First-principles data

vdW-DF2 predicts that Cd substituting for Al (site 3 of 3) in RuNi4Al5 (P4/mmm) (1 in 20) has a density of states within about 0.4 eV of the Fermi level of 0.490 states/eV per atom.
PBEsol predicts that the neutral point defect V_N (next to 4 Hf and 2 W) in HfW3N2 (P4mm) (pure-element reservoirs, 24-atom supercell) has a formation energy of 3.36 eV.
PBEsol gives Pd substituting for Ni in Ru2NiCu (P2/m) (1 in 8) a density of states within about 0.4 eV of the Fermi level of 1.260 states/eV per atom.
r²SCAN gives the neutral point defect V_As (next to 6 In) in In2AlAs3 (P-3m1) (24-atom supercell) (remark: doubtful) a density of states within about 0.4 eV of the Fermi level of 0.316 states/eV per atom.
PET-OMAD-S (machine-learned potential) predicts that ordered AgAl0.75Ga0.25S2 (C2) has a bulk modulus of 71 GPa.
HSE06 gives the point defect Be_Li in LiB6C (Amm2) (substituted fraction x = 1/8) (remark: doubtful: it includes the strain energy of another functional's geometry) a substitution energy of 2.66 eV.
SevenNet-l3i5 (machine-learned potential) predicts that Fe9Se7S (F-43m) has a formation energy of -0.18 eV per atom.
r²SCAN gives the (11-20) facet of Po (R-3m) (11.9 Å slab) (remark: doubtful) a surface energy of 0.31 J/m².